Calculated properties

r2SCAN+rVV10 gives a surface W atom (bonded to 10 W, and to C of the adsorbate; level with the adsorbate-free surface's top heavy atom; one of 2 alike) beside reacted GaMe3 (split into CH3Ga (on W) and 2 × CH3 (on W)) on uncovered (110) face of tungsten (coverage 0.88 per nm²) (remark: other products may be lower) a shortest bond length W-W of 2.68 Å, a longest bond length W-W of 3.18 Å and a bond length W-C (to the adsorbate) of 2.27 Å.